Simulation summary

According to r2SCAN meta-GGA, the (100) surface plane of Pd13Sn2 in P-1 (9.0 Å film) has a DOS near EF (about ±0.2 eV) of 0.972 states/eV per atom. At the HSE06 hybrid DFT level, a zinc-for-aluminum substitution (7-fold site) in Al3Ge2La in P63/mmc (1 in 18) shows an energy of substitution of 0.00 eV. At the PET-OMat-S (machine-learned potential) level, a neutral sulfur-site vacancy (site 2 of 3) in InS6Ti3 in P-3m1 (30-atom cell, from the pure elements) (remark: doubtful: it includes the strain energy of another functional's geometry) shows a defect formation energy of 1.62 eV. At the OFR2 level, a neutral S vacancy (site 1 of 4) in TiMo3S8 in Pmm2 (24-atom cell) shows a DOS near EF (about ±0.4 eV) of 0.226 states/eV per atom.